{"compound": "marcasite-type RuAs2", "space_group": "Pnnm", "system": "(001) biaxial strain, ε = +2%", "method": "r2SCAN", "calculated minimum direct band gap [eV]": 0.922}
{"compound": "YGaIn3N5", "space_group": "R3m", "method": "PET-OMat-S (machine-learned potential)", "elastic modulus C44 [GPa]": 26.02, "polycrystalline Poisson's ratio ν (Hill average)": 0.350, "v_L (polycrystal) [km/s]": 5.346, "polycrystalline transverse sound velocity [km/s]": 2.567, "Θ_D (elastic) [K]": 342.9}